DFT results

PET-OMat-S+D3(BJ) (machine-learned potential) gives NaGaSi₂O₆ clinopyroxene (uniaxially strained by +2.25% along [010], zero transverse strain) a total energy per atom referenced to zero strain of 3.192 meV/atom and a uniaxial stress σ (positive in tension) of 4.181 GPa. CHGNet 0.3.0 (machine-learned potential) gives HfZrN2 (space group C2/m) (-2.4% uniaxial strain along [010]) a total energy per atom referenced to zero strain of 2.643 meV/atom and a uniaxial stress σ (positive in tension) of -3.022 GPa. PET-MAD-S 1.6 (machine-learned potential) predicts that In₃GaP₄ (space group Pmm2, no. 25) ((001) in-plane biaxial strain of +3%, no out-of-plane cell relaxation) has a total energy per atom referenced to zero strain of 19.08 meV/atom and a mean biaxial stress (tension positive) of 3.966 GPa. PET-OMAD-S (machine-learned potential) predicts that thallium bismuth selenide (TlBiSe₂) (space group R3̄m, no. 166) (biaxial ε_∥ = +1.2%, (0001) plane) has a total energy per atom referenced to zero strain of 1.260 meV/atom and a mean biaxial stress (tension positive) of 0.589 GPa.